Computed values

Crystal & Space group & System & Theory & K0 [GPa] \\
\hline
monoclinic Ga2Ge2O7 & P2/m & - & r2SCAN meta-GGA & 199 \\
hexagonal MgAl3B8 & P6/mmm & without spin polarization & r2SCAN meta-GGA & 191 \\
CaLuCuZn3As4 & P3m1 & - & r2SCAN meta-GGA & 75 \\
monoclinic CaThTa2O8 & C2 & - & DFT (PBEsol) & 142 \\
TmCuO3 & Pnma & - & r2SCAN+U+rVV10 & 204 \\
Ti9Ge5Si2 & I-42m & - & DFT (PBEsol) & 142 \\
orthorhombic FeAlO2(OH)2 & Pmn2_1 & - & r2SCAN+rVV10 & 108 \\
Cu2MgO4 & I41/a & - & r2SCAN meta-GGA & 145 \\
orthorhombic TaReNiB2 & Imm2 & - & DFT (PBEsol) & 328 \\
cubic K3NaBaW3O12 & Ia-3 & - & r2SCAN meta-GGA & 34 \\
ReRuB4 & Pmma & - & r2SCAN meta-GGA & 333 \\
monoclinic Cs9Sc(BO3)4 & C2 & - & r2SCAN meta-GGA & 22 \\
wurtzite-derived cadmium germanium nitride & - & - & r2SCAN meta-GGA & 162 \\
NdRuO3 & Pnma & - & r2SCAN meta-GGA & 200 \\
GaAl6Sb7 & P63 & - & r2SCAN meta-GGA & 55 \\
CsAgCuVTe4 & Pna21 & - & r2SCAN+rVV10 & 20 \\